W substituting for Cu at the coincidence interface of Al-terminated θ-CuAl2(001) with Ta-terminated WC-type TaN(0001), one solute atom per 1.08 nm², matched at 3:15 surface cells, rotated by 15°, TaN strained by 0.1% and -3.7% by RPBE (remark: not checked against measurements; an idealized interface, with no sites tried inside the TaN) -> lowest segregation energy, referenced to a substitutional site in bulk CuAl$_{2}$ (negative values favour segregation) -1.21 eV
C-type yttria, complex formed by Zr at the Y position and a missing O atom, charge 0, spin 1/2, on the Y site with 6 O at a mean 2.28 Å, about C1 symmetry, nucleus: O with 4 Y at 2.26 to 2.31 Å, 5.73 Å from the atom with the most spin by r²SCAN on HSE06 geometries -> ¹⁷O nuclear quadrupole coupling e²Qq/h -0.85 MHz, local spin population from Voronoi analysis 0.031 electrons